Calculated properties

According to r2SCAN, CsLaTe2 (P63/mmc) has a second-order elastic constant C13 of 16.76 GPa, a second-order elastic constant C33 of 44.27 GPa, a second-order elastic constant C44 of 15.90 GPa, an isotropic Poisson ratio (VRH) of 0.267, a polycrystalline longitudinal sound velocity of 3.002 km/s and a transverse wave speed c_T in a polycrystalline solid of 1.694 km/s. At the r2SCAN level, In₃ScO₆ (R-3, no. 148) shows a second-order elastic constant C13 of 130.5 GPa, a second-order elastic constant C33 of 216.2 GPa, a second-order elastic constant C44 of 67.74 GPa, an isotropic Poisson ratio (VRH) of 0.330, a polycrystalline longitudinal sound velocity of 6.378 km/s and a transverse wave speed c_T in a polycrystalline solid of 3.213 km/s. At the HSE06 level, InTe₂ (P-3m1, no. 164) shows a second-order elastic constant C13 of 36.88 GPa, a second-order elastic constant C33 of 69.36 GPa, a second-order elastic constant C44 of 7.15 GPa, an isotropic Poisson ratio (VRH) of 0.380, a polycrystalline longitudinal sound velocity of 3.145 km/s and a transverse wave speed c_T in a polycrystalline solid of 1.386 km/s. At the r2SCAN level, Al₆SbAs₅ (R3, no. 146) shows a second-order elastic constant C13 of 32.63 GPa, a second-order elastic constant C33 of 153.3 GPa, a second-order elastic constant C44 of 33.66 GPa, an isotropic Poisson ratio (VRH) of 0.258, a Vickers hardness (empirical model) of 6.256 GPa and a polycrystalline longitudinal sound velocity of 5.771 km/s. According to r2SCAN, AgAlGeS4 (I-4) has a second-order elastic constant C13 of 37.90 GPa, a second-order elastic constant C33 of 58.55 GPa, a second-order elastic constant C44 of 26.92 GPa, a median photon energy of the optical transitions of 6.458 eV, an isotropic Poisson ratio (VRH) of 0.303 and a polycrystalline longitudinal sound velocity of 4.343 km/s. At the PBEsol level, NbAu (P4/mmm, no. 123) shows a second-order elastic constant C13 of 188.3 GPa, a second-order elastic constant C33 of 270.6 GPa, a second-order elastic constant C44 of 124.3 GPa, an isotropic Poisson ratio (VRH) of 0.349, a polycrystalline longitudinal sound velocity of 4.511 km/s and a transverse wave speed c_T in a polycrystalline solid of 2.175 km/s. According to HSE06+D3, Cu₂TeI₆ (R-3, no. 148) has a second-order elastic constant C13 of 2.42 GPa, a second-order elastic constant C33 of 6.56 GPa, a second-order elastic constant C44 of 2.54 GPa and an isotropic Poisson ratio (VRH) of 0.234. At the PBEsol level, Ni₂SnSb (P-6m2, no. 187) shows a second-order elastic constant C13 of 96.38 GPa, a second-order elastic constant C33 of 201.3 GPa, a second-order elastic constant C44 of 85.10 GPa, an isotropic Poisson ratio (VRH) of 0.307, a polycrystalline longitudinal sound velocity of 4.859 km/s and a transverse wave speed c_T in a polycrystalline solid of 2.565 km/s.